First-principles data

crystal & case & theory & remark & energy barrier for S interstitial or interstitialcy migration along [$\bar{1}$01] [eV] & energy barrier for S interstitial or interstitialcy migration along [1$\bar{2}$1] [eV] \\
\hline
S diffusion along the coincidence interface of Cu(111) with β-Si3N4(0001) & matched at 9:1 surface cells, rotated by 0°, Si3N4 strained by -0.3% and -0.3% & DFT (PBEsol) & the same calculation in r2SCAN missed its lab check; an idealized interface; may depend on the cell's width & 1.11 & 1.11 \\